crystal & symmetry & method & remark & ΔH$_{f}$ [eV per atom] \\
\hline
VRb$_{2}$Cl$_{3}$F & Immm, no. 71 & r²SCAN+D3(BJ) & not the ground state & -2.3 \\